crystal  space group  case  functional  result
Y2TlInO2Se2  No. 25  m/n superlattice, m = 2, n = 2  GGA-PBE  mean distance from In to its 4 nearest neighbours 2.905 Å
InGaAl2AsP2Sb  No. 6  m/n superlattice, m = 2, n = 2  GGA-PBEsol  mean distance from In to its 4 nearest neighbours 2.603 Å; mean distance from Ga to its 4 nearest neighbours 2.479 Å